DFT results

* a-ZrO2-coated a-Al2O3, O atom (bonded to 2 Al at 1.82 to 1.84 Å and 1 Zr at 2.12 Å; 0.6 Å into the amorphous ZrO2 from the interface) in a stack: r2SCAN ΔSCF on HSE06 geometries (remark: atoms' shifts narrowly missed their lab check; one small model of the interface) core-level O 1s binding-energy shift (relative to the mean line inside the amorphous ZrO2) 0.31 eV
* amorphous Ga2O3, O atom (neighbours Ga at 1.86 Å (which has 5 O), Ga at 1.89 Å (4 O), Ga at 1.89 Å (4 O)), quenched sample no. 3, free of defects: LAK ΔSCF on r2SCAN geometries (remark: not checked against measurements; a learned potential made the glass) core-level O 1s binding-energy shift (relative to its element's mean in the defect-free film) 0.46 eV